DFT results

At the BLYP level, Al6AsPN4 (space group Cm) (remark: doubtful: it includes the strain energy of another functional's geometry) shows an energy of mixing ΔE_mix (reference states: Al₃PN₂ and Al₃AsN₂, both in space group Cmc21) of 1.841 meV atom⁻¹.